| crystal | space group | case | functional | result | experiment |
|---|---|---|---|---|---|
| Ti2ZrCN2 | P3m1 | (11-20) surface, 4.6 Å film | GGA-PBEsol | work function 3.47 eV | - |
| CoCuAl$_{2}$ | #123 | neutral copper-on-cobalt antisite (Cu$_{Co}$), 32-atom simulation cell | GGA-PBE | mean radial displacement of the defect's first coordination shell (positive outward) 0.041 angstrom; maximum host-atom displacement Δr$_{max}$ 0.041 angstrom | - |
| Li2CaSiO4 | I-42m | neutral Ca-on-Li antisite, 32-atom cell | rSCAN | total magnetic moment per cell 1 μB; largest on-site spin moment 0.217 μB | - |
| (010)-oriented gamma-yttrium pyrosilicate surface | - | 16.2 Å thin film | r2SCAN meta-GGA | IP 6.72 eV | - |
| GaAlNAs | P3m1 | (11-20) surface, 3.6 Å film | GGA-PBE | electron affinity 3.30 eV | - |
| NbSnPtSe$_{6}$ | - | two-dimensional (2D) nanosheet | DFT-LDA | near-Fermi-level density of states (DOS, window half-width ≈ 0.4 eV) 0.385 states/eV per atom | - |
| hafnium silicate (HfSiO$_{4}$) | #186 | - | HSE06@PBE | theoretical VBM–CBM gap 6.40 eV | HfSiO4 (amorphous): band gap 6.0 eV |
| (100)-oriented Au$_{4}$O$_{3}$S$_{3}$ surface | #5 | 17.1 Å thin film | GGA-PBEsol | IP 5.78 eV | - |